Calculated properties

bare Ru(10-10) slab, reaction Ru(EtCp)2 → C14H17Ru* + H* (by C-H scission; Ru(EtCp)2 = bis(ethylcyclopentadienyl)ruthenium) at a full inhibitor layer of (dimethylamino)trimethylsilane (bound by SiMe3(NMe2) → SiC5H14N* + ½ H2; 2.2 per nm²), less one molecule per cell,, 0.92 nm² surface unit cell
functional: r2SCAN+rVV10
remark: r2SCAN+rVV10's magnetism here may be an artefact
transition-state Bader charge of the reacting Ru atom: 0.10 e
transition-state Bader charge of the reacting C atom: -0.23 e
transition-state Bader charge of the reacting H atom: -0.01 e